Computed values

According to r²SCAN with HSE06 band edges, a F dopant on an O site in Ruddlesden-Popper distrontium titanate (I4/mmm) (site 4e at 0 0 0.16) (remark: Its formation energy is below zero at every Fermi level, so either the crystal takes up this defect in bulk, or a competing phase that would limit it isn't listed) has a (1+/0) defect level above the top of the valence band of 3.52 eV and a (1+/0) defect level below the bottom of the conduction band of 0.00 eV.

At the HSE06 level, a Sb antisite on the Ba site in rhombohedral BaSb2B2O7 (R32) (remark: further charges may be stable) shows a (1+/0) defect level above the top of the valence band of 2.85 eV and a (1+/0) defect level below the bottom of the conduction band of 0.73 eV.